Task: estimate the HSE06+SOC result for electrons in the conduction band of CaPo (Fm-3m).
Answer: absolute Seebeck coefficient S(T = 600 K) at doping level N = 1e+18 cm⁻³ -566 μV/K, absolute Seebeck coefficient S(T = 600 K) at doping level N = 1e+19 cm⁻³ -369 μV/K, absolute Seebeck coefficient S(T = 600 K) at doping level N = 1e+20 cm⁻³ -182 μV/K and absolute Seebeck coefficient S(T = 600 K) at doping level N = 1e+21 cm⁻³ -56 μV/K

Q: What does HSE06+SOC give for electrons in the conduction band of ordered Sr0.5Ca1.5Si (Pmc2_1)?
A: The maximum power factor per unit relaxation time (PF/τ) at 300 K is 6.4 ×10¹⁰ W/(m K² s), the maximum power factor per unit relaxation time (PF/τ) at 600 K is 22 ×10¹⁰ W/(m K² s) and the maximum power factor per unit relaxation time (PF/τ) at 900 K is 40 ×10¹⁰ W/(m K² s).

Q: What does r²SCAN+U give for AgCoF6Ir (P-31c) (at T = 300 K)?
A: The median velocity of phonons carrying heat along the best-conducting direction is 1.3 km s⁻¹ and the median relaxation time of heat-carrying phonons along the highest-κ direction is 4.8 ps.

Q: What does DFT (r2SCAN) give for EuHfS3 (Pnma)?
A: The vibrational free energy F_vib at T = 50 K is 32 meV per atom, the vibrational free energy F_vib at T = 100 K is 28 meV per atom, the vibrational free energy F_vib at T = 200 K is 8 meV per atom, the vibrational free energy F_vib at T = 298 K is -22 meV per atom, the vibrational free energy F_vib at T = 600 K is -158 meV per atom and the vibrational free energy F_vib at T = 1000 K is -397 meV per atom.